Calculated properties

formula & symmetry & case & functional & remark & result \\
\hline
orthorhombic thallium gallium telluride (TlGaTe2) & Ama2, No. 40 & - & GGA-PBEsol & without LO-TO splitting & top zone-centre optical mode 246 1/cm \\
monoclinic SnTeS4 & P2/m, No. 10 & - & HSE06+D3 & - & length of lattice vector a 6.078 Å; unit-cell edge length b 3.706 Å; lattice constant c 6.447 Å; density 4.283 g/cm^3; average nearest-neighbor distance ⟨d_NN⟩ 2.580 Å; conventional unit cell angle β 90.00 deg \\
tetragonal WCo4Al5 & P4/mmm, No. 123 & - & RPA@PBEsol & doubtful: it includes the strain energy of another functional's geometry & enthalpy of formation -0.35 eV/atom \\
C5H9NO6S & P-1 & -1.5% uniaxial strain along [001] & rVV10 & doubtful & harmonic mean of the directional hole effective masses 4.850 m₀ \\